Calculated properties

Task: estimate the vdW-DF-cx result for orthorhombic BaHgS2 [#36].
Answer: density 6.24 g/cm³ and energy above competing phases 28 meV/atom
Measurements on BaHgS2 (Pmc21) find a density of 5.92 g/cm³ (measured density).